{"formula": "wurtzite HgS", "case": "wurtzite starting geometry", "xc": "PET-OMat-S (machine-learned potential)", "second-order elastic constant C44 [GPa]": 14.01, "ΔE relative to P63mc (form 1) [meV per atom]": -0.14, "Poisson's ratio (Voigt–Reuss–Hill average)": 0.356, "longitudinal sound velocity v_l (polycrystalline) [km s⁻¹]": 3.163, "transverse acoustic velocity v_T in polycrystalline form [km s⁻¹]": 1.496, "Debye temperature from elastic constants [K]": 167.0, "expt.": "HgS (cinnabar, P3121): longitudinal speed of sound = 2.4 km/s, transverse speed of sound = 1.27 km/s; HgS (phase not stated): Debye temperature = 152 K (calorimetric, extrapolated to 0 K)"}
{"formula": "Pd", "xc": "TPSS", "second-order elastic constant C44 [GPa]": 78.22, "Poisson's ratio (Voigt–Reuss–Hill average)": 0.378, "longitudinal sound velocity v_l (polycrystalline) [km s⁻¹]": 4.690, "transverse acoustic velocity v_T in polycrystalline form [km s⁻¹]": 2.078, "Debye temperature from elastic constants [K]": 283.9, "expt.": "C44 = 72 GPa (fcc, 300 K), Poisson's ratio = 0.39 (296 K, annealed), longitudinal speed of sound = 4540 m/s (fcc, 293 K), transverse speed of sound = 1900 m/s, or 1.9 km/s (fcc), Debye temperature = 283 K (calorimetric, low-temperature specific heat)"}
{"formula": "LiRhAl2", "sg": "Fm-3m", "xc": "GGA-PBEsol", "second-order elastic constant C44 [GPa]": 104.3, "Poisson's ratio (Voigt–Reuss–Hill average)": 0.285, "longitudinal sound velocity v_l (polycrystalline) [km s⁻¹]": 6.504, "transverse acoustic velocity v_T in polycrystalline form [km s⁻¹]": 3.565, "Debye temperature from elastic constants [K]": 498.5}
{"formula": "In4GaAlAs6", "sg": "P3m1", "xc": "LDA", "remark": "doubtful", "second-order elastic constant C44 [GPa]": 27.11, "Poisson's ratio (Voigt–Reuss–Hill average)": 0.319, "Vickers hardness (empirical model) [GPa]": 3.970, "longitudinal sound velocity v_l (polycrystalline) [km s⁻¹]": 4.274, "transverse acoustic velocity v_T in polycrystalline form [km s⁻¹]": 2.205, "Debye temperature from elastic constants [K]": 249.0}
{"formula": "Ga2AlBSb4", "sg": "R3m", "xc": "PET-OMat-S (machine-learned potential)", "second-order elastic constant C44 [GPa]": 27.87}
{"formula": "TiCo2PdSi8", "sg": "P4/mmm", "xc": "MACE-MPA-0 (machine-learned potential)", "second-order elastic constant C44 [GPa]": 73.50, "Poisson's ratio (Voigt–Reuss–Hill average)": 0.344, "longitudinal sound velocity v_l (polycrystalline) [km s⁻¹]": 6.635, "transverse acoustic velocity v_T in polycrystalline form [km s⁻¹]": 3.238, "Debye temperature from elastic constants [K]": 444.2}
{"formula": "RuCo2PtSi4", "sg": "R-3m", "xc": "SevenNet-0 (machine-learned potential)", "remark": "doubtful: it relaxed to a cell whose proportions differ from the given one's by over 8%", "second-order elastic constant C44 [GPa]": 37.38}
{"formula": "BaSnPCl", "sg": "R3m", "xc": "PET-OMat-S (machine-learned potential)", "second-order elastic constant C44 [GPa]": 4.15, "Poisson's ratio (Voigt–Reuss–Hill average)": 0.233, "longitudinal sound velocity v_l (polycrystalline) [km s⁻¹]": 2.357, "transverse acoustic velocity v_T in polycrystalline form [km s⁻¹]": 1.390, "Debye temperature from elastic constants [K]": 141.5}